Simulation summary

crystal, case, functional, remark, result
Pt in place of one Ti atom 4.6 Å below the Si/Ti-terminated C54-TiSi2(131) surface, axes a < b < c, r2SCAN+rVV10 on rescaled rev-vdW-DF2 geometries, the same calculation in rev-vdW-DF2 missed its lab check on pure metals, substitutional energy of Pt at the Ti site (μ_Pt and μ_Ti from the pure solids) 0.96 eV
P substituted at the Ti position in non-crystalline TiB2, mean of the per-site values, RPBE on r2SCAN geometries, not checked against measurements; a learned potential made the glass, "formation energy of the substitutional atom, bulk P and Ti references 3.58 eV"
Sc in place of one Si atom 1.9 Å below the Si-terminated NbSi2(10-12) surface, -, rev-vdW-DF2, this method missed its lab check on pure metals, "substitutional energy of Sc at the Si site (μ_Sc and μ_Si from the pure solids) 1.45 eV; seg. energy (ref. like site at depth 4.1 Å, negative favors this site) 0.24 eV"
Rh in place of one Al atom in the top plane of the Al/Rh-terminated RhAl(110) surface, -, r2SCAN+rVV10 on rescaled rev-vdW-DF2 geometries, the same calculation in rev-vdW-DF2 missed its lab check on pure metals, "substitutional energy of Rh at the Al site (μ_Rh and μ_Al from the pure solids) 2.79 eV; seg. energy (ref. like site at depth 4.3 Å, negative favors this site) -0.58 eV"
substitutional Pt on a top-layer Si site of the Mo/Si-terminated tetragonal MoSi2(110) surface, -, rev-vdW-DF2, this method missed its lab check on pure metals, "substitutional energy of Pt at the Si site (μ_Pt and μ_Si from the pure solids) -0.53 eV; seg. energy (ref. like site at depth 4.5 Å, negative favors this site) -2.76 eV"
I_Ni defect at a site 1.7 Å under the (100) surface of ferromagnetically ordered Ni, -, r2SCAN+rVV10 on rescaled rev-vdW-DF2 geometries, "the same calculation in rev-vdW-DF2 missed its lab check on pure metals; a host atom moved far off its site; metastable, as the impurity lies over 1 eV lower away from the site", "ΔE_sub for μ(I) = E(HI gas) − ½ E(H2 gas) and μ(Ni) = E(FM solid Ni) 2.58 eV; seg. energy (ref. like site at depth 5.2 Å, negative favors this site) -0.04 eV"
Ni on W's site in amorphous Ni55W45, mean over sites, r2SCAN, not checked against measurements; a learned potential made the glass; only 1 site gave a value, "formation energy of the substitutional atom, bulk Ni and W references 0.36 eV"
Ge substituted at the Ti position in non-crystalline Ti47N33O20, mean of the per-site values, RPBE on r2SCAN geometries, not checked against measurements; a learned potential made the glass, "formation energy of the substitutional atom, bulk Ge and Ti references 4.33 eV"
Re on W's site in amorphous Ni55W45, mean over sites, r2SCAN, not checked against measurements; a learned potential made the glass; only 1 site gave a value, "formation energy of the substitutional atom, bulk Re and W references -0.12 eV"
Ti5Si3(0001) slab with one Cu atom substituted at the Ti site 5.1 Å below its Si/Ti-terminated surface, -, r2SCAN+rVV10 on rescaled rev-vdW-DF2 geometries, the same calculation in rev-vdW-DF2 missed its lab check on pure metals; the slab may have a lower magnetic state, substitutional energy of Cu at the Ti site (μ_Cu and μ_Ti from the pure solids) 2.13 eV
Sc in place of one Si atom 0.4 Å below the Sc-terminated ScSi(010) surface, axes c < a < b, BEEF-vdW on rescaled rev-vdW-DF2 geometries, "the same calculation in rev-vdW-DF2 missed its lab check on pure metals; run without spin, though it may be magnetic", substitutional energy of Sc at the Si site (μ_Sc and μ_Si from the pure solids) 2.56 eV
Pd_W defect 2.2 Å below the W(110) surface, -, r2SCAN+rVV10 on rescaled rev-vdW-DF2 geometries, the same calculation in rev-vdW-DF2 missed its lab check on pure metals, "substitutional energy of Pd at the W site (μ_Pd and μ_W from the pure solids) 1.33 eV; seg. energy (ref. like site at depth 4.4 Å, negative favors this site) -0.07 eV"
Be substituted at the Zr position in non-crystalline ZrB2, mean of the per-site values, r2SCAN, not checked against measurements; a learned potential made the glass, "formation energy of the substitutional atom, bulk Be and Zr references 2.70 eV"
TiSi(210) slab with one Sb atom substituted at the Ti site 3.1 Å below its Si/Ti-terminated surface, axes b < c < a, rev-vdW-DF2, this method missed its lab check on pure metals, "substitution energy E_sub with SbH3 gas minus 3/2 H2 as the Sb reservoir and solid Ti as the Ti reservoir 2.64 eV; seg. energy (ref. like site at depth 5.1 Å, negative favors this site) -0.83 eV"
TaSi2(10-12) slab with one Zr atom substituted at the Ta site 3.3 Å below its Si-terminated surface, -, BEEF-vdW on rescaled rev-vdW-DF2 geometries, the same calculation in rev-vdW-DF2 missed its lab check on pure metals, "substitutional energy of Zr at the Ta site (μ_Zr and μ_Ta from the pure solids) -0.12 eV; seg. energy (ref. like site at depth 4.2 Å, negative favors this site) -0.10 eV"
Nb on Ta's site in amorphous Ta75Si25, mean over sites, r2SCAN, not checked against measurements; a learned potential made the glass, "formation energy of the substitutional atom, bulk Nb and Ta references -0.01 eV"